r²SCAN predicts that V2Pd5Cu [Cmmm, orthorhombic] has a bulk modulus B_0 of 177 GPa. GGA-PBEsol predicts that Ni4SbAs3 [P-3m1, trigonal] has a bulk modulus B_0 of 146 GPa. r²SCAN predicts that Y2Mn2Cm2O5Te2F2 [C2, monoclinic] has a bulk modulus B_0 of 82 GPa. r²SCAN predicts that TiNb4Te2S6 [P6_3/mmc, hexagonal] has a bulk modulus B_0 of 77 GPa. r2SCAN+rVV10 predicts that Li8Tl4Bi3Sb [P-3m1] has a bulk modulus B_0 of 32 GPa. r²SCAN predicts that Mn2Ni2H [Cmce, orthorhombic] has a bulk modulus B_0 of 137 GPa. GGA-PBEsol predicts that Co2Pd2Te [Fdd2, orthorhombic] has a bulk modulus B_0 of 164 GPa. r²SCAN predicts that CsLiFeCrV2O9 [P2_1/m, monoclinic] has a bulk modulus B_0 of 54 GPa. r²SCAN gives Ba2BiGaO6 [Fm-3m, cubic] a bulk modulus B_0 of 137 GPa. r²SCAN gives MnTi2F9 [P-3m1, trigonal] a bulk modulus B_0 of 91 GPa. r²SCAN predicts that Zr2Re3Zn [R-3m] has a bulk modulus B_0 of 222 GPa. r2SCAN+rVV10 predicts that Mn11As4Te5 [Cmme, orthorhombic] has a bulk modulus B_0 of 33 GPa.